DFT results

* Cu4Si [Imma]: DFT-r2SCAN N_3d(EF) of Cu in states/(eV·Cu atom) 0.098, N_3p(EF) of Si in states/(eV·Si atom) 0.48
* La2YSe3 [#70]: r²SCAN+rVV10 N_5d(EF) of La in states/(eV·La atom) 0.87, N_4f(EF) of La in states/(eV·La atom) 0.22, N_4d(EF) of Y in states/(eV·Y atom) 0.74, N_4p(EF) of Se in states/(eV·Se atom) 0.070